DFT results

PBEsol run on zinc tin nitride (P-6m2), neutral interstitial hydrogen (Hᵢ), 32 atoms per supercell finished: max. displacement of host atoms = 0.682 Å
r2SCAN run on Si3Ge5 (P-43m), neutral Ge interstitial, 32-atom cell finished: max. displacement of host atoms = 0.137 Å
LDA run on ordered In₀.₅Al₀.₅N (I-42d), neutral interstitial oxygen (Oᵢ), 32 atoms per supercell finished: max. displacement of host atoms = 0.620 Å
PBEsol run on Ti₅Ge₃ (P6₃/mcm), neutral interstitial hydrogen (Hᵢ), 32 atoms per supercell finished: max. displacement of host atoms = 0.010 Å